Calculated properties

Calculations on interstitial N in monoclinic HfO2 (P21/c) (net spin 1 μB at charge 0 and 0 μB at charge -1) with HISS (remark: such values missed their lab check) yield a FWHM at 0 K of the luminescence from electron capture by a centre of charge 0 of 0.54 eV. Calculations on As on N's site in beta-Si3N4 (P63/m) (on the N site with 3 Si neighbours at a mean 1.73 Å, net spin 1 μB at charge +1 and 0 μB at charge 0, in a metastable form at charge 0) with r2SCAN (remark: one charge is never the lowest (negative U); such values missed their lab check) yield a FWHM at 0 K of the luminescence from electron capture by a centre of charge +1 of 0.61 eV and an emission linewidth at 0 K for hole capture by the 0 charge state of 0.56 eV. With HISS, we obtain for a Pd substitutional on Si in 4H-CSi (on the hexagonal site of Si, net spin 0 μB at charge +2 and 1 μB at charge +1) (remark: such values missed their lab check) a FWHM at 0 K of the luminescence from electron capture by a centre of charge +2 of 0.36 eV. Calculations on interstitial Nb in diamond cubic Si (Fd-3m) (net spin 2 μB at charge +1 and 1 μB at charge 0) with r2SCAN (remark: such values missed their lab check) yield a FWHM at 0 K of the luminescence from electron capture by a centre of charge +1 of 0.09 eV and an emission linewidth at 0 K for hole capture by the 0 charge state of 0.09 eV. With HISS, we obtain for a vacancy of Ga next to a vacancy of N in wurtzite GaN (P63mc) (net spin 1 μB at charge +1 and 0 μB at charge 0) (remark: such values missed their lab check) a FWHM at 0 K of the luminescence from electron capture by a centre of charge +1 of 0.45 eV and an emission linewidth at 0 K for hole capture by the 0 charge state of 0.43 eV.